Cd5HgTe6 [#156] by PET-MAD-S 1.6 (machine-learned potential) -> volume per atom 35.3 Å^3/atom